Computed values

Task: estimate the r2SCAN+SOC result for Ag₂CuSbSe₄(100) surface in I4̄2m (14.3 Å thick) (remark: doubtful: it includes the strain energy of another functional's geometry).
Answer: surface energy γ 0.47 J m-2